DFT results

Q: What does r2SCAN ΔSCF give for Cl on O's site next to Si on Zr's site in monoclinic ZrO2 in P21/c (charge -1, on the O site with 3 Zr at 2.05 to 2.16 Å, atom: Zr with 6 O at 2.09 to 2.33 Å and 1 Cl at 2.76 Å, 2.8 Å from the defect) (remark: such values missed their lab check, which had only other elements)?
A: The ΔEB(Zr 3d) relative to the perfect crystal is -0.47 eV, the initial-state contribution to the Zr 3d core-level shift relative to the perfect crystal is -0.06 eV and the core-hole screening component of the zirconium 3d XPS chemical shift vs. the defect-free crystal is -0.41 eV.

Task: estimate the PBEsol ΔSCF on r2SCAN geometries result for a Zr atom (bonded to 6 O at 2.02 to 2.27 Å and 1 Cl at 2.57 Å; bonded to the added Cl; 3.5 Å into the monoclinic ZrO2(010) from the electrode's outer plane) at interstitial Cl (2.3 Å into the monoclinic ZrO2(010) from the electrode's outer plane) in a stack of monoclinic ZrO2(010) between TiN(001) electrodes with 5.5 more O per nm² (remark: atoms' shifts narrowly missed their lab check; one small model of the interface; a final state screened by an electron from the metal, up to 1 eV under the poorly screened one; the shift's zero is unsure by a few tenths of an eV).
Answer: ΔEB(Zr 3d) with respect to the mean EB 3 to 5.5 Å from the metal in monoclinic ZrO2(010) without the defect -0.43 eV, Zr 3d core-level shift in the initial-state approximation, referenced to the average over sites 3–5.5 Å from the metal in defect-free m-ZrO2(010) -0.29 eV and final-state (screening) component of the Zr 3d binding-energy shift with respect to the mean peak position 3–5.5 Å from the metal in monoclinic ZrO2(010) without the defect -0.14 eV

Q: What does r2SCAN ΔSCF on HSE06 geometries give for a Zr atom (bonded to 6 O at 1.92 to 2.25 Å; 2.2 Å from the defect's centre; 4.7 Å into the amorphous Hf0.5Zr0.5O2 from the other interface) at an O vacancy (charge +2; 5.6 Å into the amorphous Hf0.5Zr0.5O2 from the interface) in a stack of all-amorphous Hf0.5Zr0.5O2-on-SiO2 stack (remark: atoms' shifts narrowly missed their lab check; one small model of the interface; includes a wider rearrangement of the stack)?
A: The Zr 3d core-level shift relative to the same atom in the defect-free structure is 0.49 eV.

Task: estimate the HSE06 ΔSCF on r2SCAN geometries result for hafnium-site zirconium adjacent to a nitrogen interstitial defect in monoclinic HfO2 (charge +3, atom: Zr with 6 O at 1.99 to 2.31 Å and 1 N at 2.36 Å, part of the defect) (remark: such values missed their lab check, which had only other elements).
Answer: Zr 3d core-level shift with respect to Zr_Hf in the 0 charge state 0.24 eV

Task: estimate the r2SCAN ΔSCF on HSE06 geometries result for a Zr atom (bonded to 6 O at 1.94 to 2.64 Å; 4.2 Å from the defect's centre; 4.7 Å into the amorphous Hf0.5Zr0.5O2 from the SiO2/Hf0.5Zr0.5O2 interface nearest the channel's upper face) at interstitial H (charge +1; 1.4 Å into the amorphous Hf0.5Zr0.5O2 from the SiO2/Hf0.5Zr0.5O2 interface nearest the channel's lower face) in a stack of film of Hf0.5Zr0.5O2 on SiO2-covered Si(001) (remark: atoms' shifts narrowly missed their lab check; one small model of the interface; a final state kept from drawing electrons into an empty level).
Answer: Zr 3d CLS vs. mean BE inside defect-free a-Hf0.5Zr0.5O2 -0.04 eV

Task: estimate the HSE06 ΔSCF on r2SCAN geometries result for oxygen-site nitrogen adjacent to hafnium-site yttrium in ordered Hf0.5Zr0.5O2 in Pc (polar orthorhombic phase, Hf and Zr in alternate (001) planes, charge 0, on the O site with 2 Zr at 2.04 to 2.16 Å and 1 Hf at 2.13 Å, atom: Zr with 6 O at 2.06 to 2.25 Å and 1 N at 2.15 Å, 2.2 Å from the defect) (remark: such values missed their lab check, which had only other elements).
Answer: ΔEB(Zr 3d) relative to the perfect crystal -0.36 eV

Q: What does r2SCAN ΔSCF give for yttrium-site silicon adjacent to yttrium-site zirconium in bixbyite Y2O3 (charge 0, on the Y site with 6 O at 2.25 to 2.33 Å, atom: Zr with 6 O at 2.04 to 2.25 Å, part of the defect) (remark: such values missed their lab check, which had only other elements; less sure, as charge may have moved towards the hole)?
A: The Zr 3d core-level shift with respect to Zr_Y in the +1 charge state is -0.60 eV and the Zr 3d XPS shift due to final-state effects (referenced to zirconium substituting for yttrium in the +1 charge state) is 0.01 eV.

Task: estimate the r2SCAN ΔSCF result for gallium-site zirconium adjacent to a hydrogen interstitial defect in beta-Ga2O3 in C2/m (charge 0, on the Ga site with 6 O at 1.94 to 2.07 Å, atom: Zr with 1 H at 2.03 Å and 6 O at 2.05 to 2.29 Å, part of the defect) (remark: such values missed their lab check, which had only other elements).
Answer: Zr 3d core-level shift with respect to Zr_Ga in the +1 charge state -0.84 eV, initial-state Zr 3d binding-energy shift with respect to the Zr_Ga defect with charge +1 -0.60 eV and Zr 3d XPS shift due to final-state effects (referenced to zirconium substituting for gallium in the +1 charge state) -0.24 eV

Task: estimate the r2SCAN ΔSCF result for oxygen-site nitrogen adjacent to silicon-site phosphorus in zircon (ZrSiO4) (charge -2, atom: Zr with 7 O at 2.05 to 2.44 Å and 1 N at 2.16 Å, 2.2 Å from the defect) (remark: such values missed their lab check, which had only other elements).
Answer: ΔEB(Zr 3d) relative to the perfect crystal -1.45 eV, initial-state contribution to the Zr 3d core-level shift relative to the perfect crystal -1.34 eV and core-hole screening component of the zirconium 3d XPS chemical shift vs. the defect-free crystal -0.11 eV